First-principles data

(110)-oriented MgZrRuRh surface (No. 216), d_slab = 4.5 Å / r²SCAN+D3(BJ)-ATM (remark: doubtful: it includes the strain energy of another functional's geometry) / surface energy γ: 2.13 J m⁻²
(001)-oriented ordered Cs0.2Rb0.8Br surface (No. 71), d_slab = 12.2 Å / SCAN+rVV10 (remark: doubtful: it includes the strain energy of another functional's geometry) / surface energy γ: 0.27 J m⁻²
(100)-oriented Ti2Pt surface (No. 139), d_slab = 7.8 Å / GGA-PBEsol / surface energy γ: 2.51 J m⁻²
Rb2HfCl6 (R-3), (0001) surface, 11.6 Å film / WC (remark: doubtful: it includes the strain energy of another functional's geometry) / surface energy γ: 0.04 J m⁻²
(11-20)-oriented BaTiH4 surface (No. 166), d_slab = 3.4 Å / PET-OMat-S (machine-learned potential) / surface energy γ: 0.17 J m⁻²
(100)-oriented GdTe2 surface (No. 129), d_slab = 8.8 Å / MACE-MPA-0 (machine-learned potential) / surface energy γ: 0.48 J m⁻²
(110)-oriented Sr2AgZn surface (No. 123), d_slab = 5.4 Å / HSE06 (remark: doubtful: it includes the strain energy of another functional's geometry) / surface energy γ: 0.49 J m⁻²
(100)-oriented KNaNbOF5 surface (No. 129), d_slab = 11.9 Å / r²SCAN / surface energy γ: 0.29 J m⁻²
(0001)-oriented TiZn6 surface (No. 166), d_slab = 13.8 Å / r²SCAN+rVV10 / surface energy γ: 1.39 J m⁻²
(100)-oriented Ag4TeO5 surface (No. 87), d_slab = 12.4 Å / r²SCAN / surface energy γ: 0.99 J m⁻²
Ir3B2 (Fdd2), (010) surface, 6.0 Å film / MACE-MPA-0 (machine-learned potential) / surface energy γ: 2.59 J m⁻²
(010)-oriented Ti2NbVO8 surface (No. 44), d_slab = 9.8 Å / LDA (remark: doubtful: it includes the strain energy of another functional's geometry) / surface energy γ: 0.95 J m⁻²
(10-10)-oriented La6InSn2 surface (No. 189), d_slab = 7.5 Å / PET-OMat-S (machine-learned potential) / surface energy γ: 0.76 J m⁻²
(110)-oriented TiNbWAl surface (No. 99), d_slab = 9.2 Å / r²SCAN+D3(BJ)-ATM / surface energy γ: 2.63 J m⁻²
(10-11)-oriented Ag4Sn2Se5 surface (No. 166), d_slab = 7.2 Å / PET-MAD-S 1.6 (machine-learned potential) / surface energy γ: 0.18 J m⁻²
(10-11)-oriented Ru4Ir surface (No. 166), d_slab = 4.6 Å / GGA-PBEsol / surface energy γ: 3.34 J m⁻²
Ba4AgGe (C2/c), (001) surface, 9.2 Å film / GGA-PBEsol / surface energy γ: 0.47 J m⁻²
CaMnAsH (P4/nmm), (100) surface, 5.7 Å film / mBEEF (remark: doubtful: it includes the strain energy of another functional's geometry) / surface energy γ: 0.93 J m⁻²
(001)-oriented LaPdSn surface (No. 62), d_slab = 4.0 Å / HSE06 (remark: doubtful: it includes the strain energy of another functional's geometry) / surface energy γ: 1.10 J m⁻²
(100)-oriented YCu4Zn2 surface (No. 139), d_slab = 6.4 Å / vdW-DF-cx (remark: doubtful: it includes the strain energy of another functional's geometry) / surface energy γ: 2.02 J m⁻²
(110)-oriented V5MoFe4 surface (No. 123), d_slab = 8.2 Å / GGA-PBEsol / surface energy γ: 2.64 J m⁻²
(101)-oriented Ta2Ge surface (No. 140), d_slab = 6.0 Å / PET-OMat-S (machine-learned potential) / surface energy γ: 2.00 J m⁻²
(101)-oriented Ca2Rh surface (No. 140), d_slab = 4.6 Å / PET-OMat-S (machine-learned potential) / surface energy γ: 0.59 J m⁻²
(010)-oriented AuAg3 surface (No. 12), d_slab = 5.7 Å / LDA (remark: doubtful: it includes the strain energy of another functional's geometry) / surface energy γ: 1.60 J m⁻²
Mg5Rh6Si (Cmmm), (010) surface, 19.3 Å film / GGA-PBEsol / surface energy γ: 1.62 J m⁻²
(11-20)-oriented SrPtWO6 surface (No. 149), d_slab = 5.2 Å / GGA-PBEsol (remark: doubtful: a missing or small moment may come from starting with too little spin, or none) / surface energy γ: 0.84 J m⁻²
Hf5C4N (C2/m), (100) surface, 18.7 Å film / HISS (remark: doubtful: it includes the strain energy of another functional's geometry) / surface energy γ: 4.63 J m⁻²
(100)-oriented Sc2Si3 surface (No. 43), d_slab = 6.7 Å / LDA (remark: doubtful: it includes the strain energy of another functional's geometry) / surface energy γ: 1.40 J m⁻²
(010)-oriented PtPdSi surface (No. 38), d_slab = 3.7 Å / PET-OMAD-S (machine-learned potential) / surface energy γ: 1.99 J m⁻²
(100)-oriented CdZn2STe2 surface (No. 44), d_slab = 12.6 Å / r²SCAN+SOC (remark: doubtful: it includes the strain energy of another functional's geometry) / surface energy γ: 0.26 J m⁻²
(10-10)-oriented Cd3S2Te surface (No. 186), d_slab = 11.1 Å / HISS (remark: doubtful: it includes the strain energy of another functional's geometry) / surface energy γ: 0.26 J m⁻²
TiTcCoSn (F-43m), (110) surface, 8.7 Å film / GGA-PBEsol / surface energy γ: 2.14 J m⁻²